With CCSD(T)//ωB97X-D3(BJ), we obtain for the gas-phase dissociation OiPr → iPr + O (parent molecule: isopropoxyl radical) (remark: not checked against measurements) a bond dissociation energy at 0 K of 3.86 eV.
Calculations on the step from cyclo[CH2CH2CHCHCH2CHCHCH]* and O* (initial state) to cyclo[CH2CHCHCHCH2CHCHCH]* and OH* (final state) on the Rh(111) facet with harmonic transition-state theory on rev-vdW-DF2 (remark: this method missed its lab check on barriers; a lower path, on which other bonds change too, may exist) yield a log10 of the forward rate constant in s⁻¹ (200 °C, per site at unit coverages) of 1.6, a log10 of the forward rate constant in s⁻¹ (300 °C, per site at unit coverages) of 3.6, a log10 of the forward rate constant in s⁻¹ (400 °C, per site at unit coverages) of 5.0 and a log10 of the backward rate constant in s⁻¹ (300 °C, per site at unit coverages) of 1.9.